Calculated properties

A zinc dopant on a gallium site complexed with a hydrogen interstitial in gallium phosphide (GaP) (charge 0, atom: P with 1 H at 1.41 Å and 3 Ga at 2.36 Å, 1.4 Å from the defect) was studied in PBEsol ΔSCF on r2SCAN geometries (remark: such values missed their lab check, which had only other elements; one k-point can split like atoms by about 0.3 eV), where its core-level P 2p binding-energy shift (relative to the perfect crystal) equals 0.53 eV.